DFT results

r²SCAN predicts that GaNbO4 in F-43m (+0.75% uniaxial strain along [110]) has an energy relative to the unstrained cell of 0.236 meV/atom and a uniaxial stress, positive in tension of 0.405 GPa.

MS2 predicts that ordered Sn0.25Si0.75 in P3m1, trigonal (-2% uniaxial strain parallel to [0001]) has an energy relative to the unstrained cell of 5.347 meV/atom and a uniaxial stress, positive in tension of -3.669 GPa.

PET-MAD-S 1.6 (machine-learned potential) predicts that CV2 in P-3m1, trigonal (-2.4% uniaxial strain parallel to [11-20]) has an energy relative to the unstrained cell of 8.770 meV/atom and a uniaxial stress, positive in tension of -10.79 GPa.

LDA gives CuInSe2 in P-4m2 (+1.5% biaxial strain in the (001) plane) an energy relative to the unstrained cell of 2.046 meV/atom and a mean in-plane stress, positive in tension of 0.905 GPa.

LDA gives YAgSe2 in C2/m, monoclinic (ε_biax = -1% in the (010) plane) an energy relative to the unstrained cell of 1.334 meV/atom and a mean in-plane stress, positive in tension of -0.861 GPa.

optB88-vdW gives In4N2PAs in I-4 (+3% biaxial strain in the (001) plane, other dimensions held) an energy relative to the unstrained cell of 18.95 meV/atom and a mean in-plane stress, positive in tension of 4.612 GPa.

r²SCAN+D3(BJ) predicts that 2H-AgAlO2 (ε_biax = -1.5% in the (11-20) plane) has an energy relative to the unstrained cell of 7.251 meV/atom and a mean in-plane stress, positive in tension of -7.312 GPa.

non-SCC DFTB (tight binding) predicts that beta-cristobalite SiO2 in I-42d, tetragonal (strained +1.5% in shear between [110] and [001]) has an energy relative to the unstrained cell of 0.250 meV/atom and a shear stress of 0.389 GPa.

r²SCAN predicts that half-Heusler ZrRuTe (+1.6% uniaxial strain parallel to [111]) has an energy relative to the unstrained cell of 2.627 meV/atom and a uniaxial stress, positive in tension of 2.582 GPa.

HSE03 gives Ni8Sn in I4/mmm, tetragonal (ε_biax = -3% in the (001) plane) (remark: doubtful) an energy relative to the unstrained cell of 22.73 meV/atom and a mean in-plane stress, positive in tension of -10.69 GPa.

PET-OMat-S (machine-learned potential) gives MgMnC2O6 in R-3, rhombohedral (ε_biax = -1% in the (10-10) plane) an energy relative to the unstrained cell of 1.164 meV/atom and a mean in-plane stress, positive in tension of -1.849 GPa.

r²SCAN predicts that MgCdSi2P4 in I-4 (+2.4% biaxial strain in the (001) plane) has an energy relative to the unstrained cell of 6.817 meV/atom and a mean in-plane stress, positive in tension of 2.107 GPa.

GGA-PBEsol gives Al4AsSb3 in P3m1 (+1.5% uniaxial strain along [0001]) an energy relative to the unstrained cell of 1.981 meV/atom and a uniaxial stress, positive in tension of 1.561 GPa.

SOGGA gives ZnSnSb2 in I-42d (-3% uniaxial strain along [110], other dimensions held) an energy relative to the unstrained cell of 7.852 meV/atom and a uniaxial stress, positive in tension of -2.776 GPa.

r²SCAN-L gives PtIn2 in Fm-3m, cubic (ε_biax = +2.4% in the (111) plane) (remark: doubtful) an energy relative to the unstrained cell of 7.468 meV/atom.

r²SCAN+SOC predicts that Rb3TlCl4 in I4/mmm, tetragonal (ε_biax = +1.5% in the (100) plane) has an energy relative to the unstrained cell of 2.166 meV/atom and a mean in-plane stress, positive in tension of 0.627 GPa.

HISS predicts that ordered HgSe0.5Te0.5 in R3m, rhombohedral (ε_biax = +4.5% in the (11-20) plane) has an energy relative to the unstrained cell of 33.01 meV/atom and a mean in-plane stress, positive in tension of 3.560 GPa.

MACE-MPA-0 (machine-learned potential) gives alpha-Ta2C in P-3m1 (+1.2% shear strain between [11-20] and [1-100]) an energy relative to the unstrained cell of 0.992 meV/atom and a shear stress of 1.913 GPa.

r²SCAN gives BaAg2Br8 in I422 (+2% uniaxial strain along [110], other dimensions held) (remark: doubtful: it relaxed to a cell whose proportions differ from the given one's by over 8%) an energy relative to the unstrained cell of 1.082 meV/atom and a uniaxial stress, positive in tension of 0.471 GPa.

LDA gives Hg3SSe2 in P3m1, trigonal (-0.8% uniaxial strain parallel to [11-20]) an energy relative to the unstrained cell of 0.184 meV/atom and a uniaxial stress, positive in tension of -0.299 GPa.

r²SCAN-L predicts that K2NaBi in P6_3/mmc, hexagonal (-3% (0001) biaxial strain, out-of-plane dimension fixed) has an energy relative to the unstrained cell of 10.42 meV/atom and a mean in-plane stress, positive in tension of -1.310 GPa.

r²SCAN gives tetragonal YOF in P4/nmm, tetragonal (strained +3% in shear between [110] and [001]) an energy relative to the unstrained cell of 1.368 meV/atom and a shear stress of 1.093 GPa.

GGA-PBEsol gives BeGaAlTe4 in I-4, tetragonal (+1.6% (001) biaxial strain, out-of-plane dimension fixed) an energy relative to the unstrained cell of 3.336 meV/atom and a mean in-plane stress, positive in tension of 1.315 GPa.

r²SCAN+D4 predicts that Mg4ZnS2Se3 in Imm2, orthorhombic (ε_biax = +0.75% in the (001) plane) has an energy relative to the unstrained cell of 0.449 meV/atom and a mean in-plane stress, positive in tension of 0.398 GPa.